r2SCAN+rVV10 gives amorphous Si₀.₈₂La₀.₁₂Al₀.₀₆OxNy (N/(N+O) = 0.48) (remark: a learned potential made the glass; this method failed its lab check; its conductivities tend to be low) a thermal conductivity at 100 K from Allen-Feldman theory of 0.383 W/(m K), a thermal conductivity at 150 K from Allen-Feldman theory of 0.591 W/(m K), a thermal conductivity at 200 K from Allen-Feldman theory of 0.748 W/(m K), a thermal conductivity at 250 K from Allen-Feldman theory of 0.864 W/(m K), a thermal conductivity at 400 K from Allen-Feldman theory of 1.07 W/(m K) and a thermal conductivity at 500 K from Allen-Feldman theory of 1.15 W/(m K). r2SCAN+rVV10 predicts that amorphous Al₀.₅Hf₀.₅OxNy (N/(N+O) = 0.18) (remark: a learned potential made the glass; this method failed its lab check; its conductivities tend to be low) has a thermal conductivity at 100 K from Allen-Feldman theory of 0.359 W/(m K), a thermal conductivity at 150 K from Allen-Feldman theory of 0.525 W/(m K), a thermal conductivity at 200 K from Allen-Feldman theory of 0.659 W/(m K), a thermal conductivity at 250 K from Allen-Feldman theory of 0.762 W/(m K), a thermal conductivity at 400 K from Allen-Feldman theory of 0.938 W/(m K) and a thermal conductivity at 500 K from Allen-Feldman theory of 0.996 W/(m K). r2SCAN+rVV10 gives amorphous Hf83Ta17 oxide (remark: a learned potential made the glass; this method failed its lab check; its conductivities tend to be low) a thermal conductivity at 100 K from Allen-Feldman theory of 0.395 W/(m K), a thermal conductivity at 150 K from Allen-Feldman theory of 0.546 W/(m K), a thermal conductivity at 200 K from Allen-Feldman theory of 0.663 W/(m K), a thermal conductivity at 250 K from Allen-Feldman theory of 0.750 W/(m K), a thermal conductivity at 400 K from Allen-Feldman theory of 0.894 W/(m K) and a thermal conductivity at 500 K from Allen-Feldman theory of 0.940 W/(m K). r2SCAN+rVV10 predicts that amorphous Sn₀.₅Si₀.₃Ge₀.₂O₂ (remark: a learned potential made the glass; this method failed its lab check; its conductivities tend to be low) has a thermal conductivity at 600 K from Allen-Feldman theory of 0.697 W/(m K).